Q: What does r2SCAN give for NiPtZn10 (Imm2)?
A: The density ρ is 9.281 g/cm^3, the mean NN distance is 2.602 Å, the a-axis lattice constant is 8.148 Å, the b lattice parameter is 8.530 Å, the unit-cell edge length c is 4.672 Å and the ⟨d⟩ from the Pt site to its 12 NNs is 2.696 Å.

Q: What does r2SCAN give for HfIr2VO8 (C222)?
A: The density ρ is 8.401 g/cm^3, the mean NN distance is 1.946 Å, the a-axis lattice constant is 5.518 Å, the b lattice parameter is 9.628 Å, the unit-cell edge length c is 5.520 Å and the ⟨d⟩ from the Ir site to its 6 NNs is 2.014 Å.

Q: What does PBEsol give for orthorhombic Ag₂SnPbTe₄ (Fmm2, orthorhombic)?
A: The density ρ is 6.185 g/cm^3, the mean NN distance is 2.805 Å, the a-axis lattice constant is 9.553 Å, the b lattice parameter is 9.591 Å, the unit-cell edge length c is 12.33 Å and the ⟨d⟩ from the Pb site to its 4 NNs is 3.133 Å.

Task: estimate the r2SCAN result for rhombohedral Sn₂Mg₃S₄Se (R3m, rhombohedral).
Answer: density ρ 3.202 g/cm^3, mean NN distance 2.546 Å, a-axis lattice constant 4.054 Å, unit-cell edge length c 56.58 Å and ⟨d⟩ from the Sn site to its 4 NNs 2.826 Å

Q: What does PBEsol give for orthorhombic Zn₃MnO₄ (Pmmm, orthorhombic)?
A: The density ρ is 6.583 g/cm^3, the mean NN distance is 2.134 Å, the a-axis lattice constant is 3.020 Å, the b lattice parameter is 4.329 Å, the unit-cell edge length c is 6.078 Å and the ⟨d⟩ from the Zn site to its 6 NNs is 2.145 Å.

Task: estimate the rVV10 result for triclinic C₂₆H₁₇I₂NO₄ (P-1, triclinic).
Answer: density ρ 1.928 g/cm^3, mean NN distance 1.209 Å, a-axis lattice constant 9.411 Å, b lattice parameter 9.905 Å, unit-cell edge length c 13.11 Å and average distance from the I site to its first coordination shell 2.120 Å

Task: estimate the HSE06 result for InBiTa2O8 (I-4).
Answer: density ρ 9.092 g/cm^3, mean NN distance 1.955 Å, a-axis lattice constant 5.198 Å, unit-cell edge length c 11.00 Å and ⟨d⟩ from the Ta site to its 4 NNs 1.879 Å

Q: What does r2SCAN give for WCrSi4C6 (P3m1)?
A: The density ρ is 5.302 g/cm^3, the mean NN distance is 1.902 Å, the a-axis lattice constant is 3.097 Å, the unit-cell edge length c is 15.84 Å and the ⟨d⟩ from the Cr site to its 4 NNs is 1.954 Å.

Task: estimate the r2SCAN result for cubic VMnFeMg (P-43m, cubic) (remark: doubtful).
Answer: density ρ 5.160 g/cm^3, mean NN distance 2.575 Å and a-axis lattice constant 6.210 Å

Task: estimate the r2SCAN result for monoclinic Y₂CoIr₂Au (C2/m, monoclinic).
Answer: density ρ 12.60 g/cm^3, mean NN distance 2.737 Å, a-axis lattice constant 8.769 Å, b lattice parameter 5.513 Å, unit-cell edge length c 5.264 Å and conventional unit-cell parameter β 122.0 °

Q: What does HSE06 give for triclinic ZnAl₃AsSe₄ (P1, triclinic)?
A: The density ρ is 4.132 g/cm^3, the mean NN distance is 2.407 Å, the a-axis lattice constant is 5.587 Å, the b lattice parameter is 6.779 Å, the unit-cell edge length c is 6.844 Å and the ⟨d⟩ from the Al site to its 4 NNs is 2.413 Å.

Task: estimate the r2SCAN result for La2RhPt3Ge4 (P-4m2).
Answer: density ρ 10.86 g/cm^3, mean NN distance 2.672 Å, a-axis lattice constant 4.353 Å, unit-cell edge length c 10.13 Å and average distance from the Ge site to its first coordination shell 2.523 Å

Task: estimate the PBEsol result for tetragonal FeAg₉Zn₂ (P4/mmm, tetragonal).
Answer: density ρ 10.08 g/cm^3, mean NN distance 2.815 Å, a-axis lattice constant 3.992 Å, unit-cell edge length c 11.96 Å and ⟨d⟩ from the Ag site to its 12 NNs 2.822 Å

Q: What does r2SCAN give for orthorhombic ZrNbO₄ (Pmmm, orthorhombic)?
A: The density ρ is 5.541 g/cm^3, the mean NN distance is 2.056 Å, the a-axis lattice constant is 3.142 Å, the b lattice parameter is 6.872 Å, the unit-cell edge length c is 6.887 Å and the ⟨d⟩ from the Nb site to its 6 NNs is 2.071 Å.

Q: What does PBEsol give for cubic WCo₄Pt (F-43m, cubic)?
A: The density ρ is 14.68 g/cm^3, the mean NN distance is 2.437 Å, the a-axis lattice constant is 6.527 Å and the ⟨d⟩ from the W site to its 16 NNs is 2.736 Å.

Task: estimate the r2SCAN result for CaSbAsO6 (P-31m).
Answer: density ρ 4.907 g/cm^3, mean NN distance 1.971 Å, a-axis lattice constant 5.050 Å, unit-cell edge length c 10.20 Å and ⟨d⟩ from the Ca site to its 6 NNs 2.392 Å

Task: estimate the PBEsol result for rhombohedral CaPt₄In₂Sn (R-3m, rhombohedral).
Answer: density ρ 13.28 g/cm^3, mean NN distance 2.744 Å, a-axis lattice constant 4.691 Å, unit-cell edge length c 23.01 Å and average distance from the Pt site to its first coordination shell 2.971 Å

Task: estimate the PBEsol result for rhombohedral BiGaO₃ (R-3c, rhombohedral).
Answer: density ρ 9.360 g/cm^3, mean NN distance 2.053 Å, a-axis lattice constant 5.525 Å, unit-cell edge length c 13.15 Å and ⟨d⟩ from the Bi site to its 3 NNs 2.339 Å

Q: What does PBEsol give for TaCoRh6 (P4/mmm)?
A: The density ρ is 12.95 g/cm^3, the mean NN distance is 2.658 Å, the a-axis lattice constant is 5.387 Å, the unit-cell edge length c is 3.788 Å and the ⟨d⟩ from the Co site to its 12 NNs is 2.669 Å.

Task: estimate the PBEsol result for Mg3InTe4 (Cmmm).
Answer: density ρ 5.411 g/cm^3, mean NN distance 2.965 Å, a-axis lattice constant 8.478 Å, b lattice parameter 11.99 Å, unit-cell edge length c 4.214 Å and ⟨d⟩ from the In site to its 6 NNs 3.046 Å

Task: estimate the PBEsol result for FePt3 (I4/mmm) (remark: not the ground state).
Answer: density ρ 18.57 g/cm^3, mean NN distance 2.717 Å, a-axis lattice constant 3.885 Å, unit-cell edge length c 7.597 Å and ⟨d⟩ from the Pt site to its 12 NNs 2.727 Å
Experiment gives FePt3 (isoferroplatinum, Pm-3m) a density of 18.42 g/cm³ (calculated from X-ray cell).

Task: estimate the r²SCAN+D3(BJ) result for monoclinic C₆Cl₄BrNO (P2₁, monoclinic).
Answer: density ρ 2.350 g/cm^3, mean NN distance 1.502 Å, a-axis lattice constant 8.181 Å, b lattice parameter 3.806 Å, unit-cell edge length c 14.72 Å and conventional unit-cell parameter β 93.50 °

Q: What does r2SCAN give for tetragonal Nb₂Co₃Al (P4/mmm, tetragonal)?
A: The density ρ is 8.309 g/cm^3, the mean NN distance is 2.552 Å, the a-axis lattice constant is 2.776 Å, the unit-cell edge length c is 10.10 Å and the ⟨d⟩ from the Nb site to its 14 NNs is 2.804 Å.

Task: estimate the PBEsol result for tetragonal FeNi₄In₅ (P4/mmm, tetragonal).
Answer: density ρ 9.555 g/cm^3, mean NN distance 2.687 Å, a-axis lattice constant 3.092 Å, unit-cell edge length c 15.72 Å and ⟨d⟩ from the Ni site to its 8 NNs 2.684 Å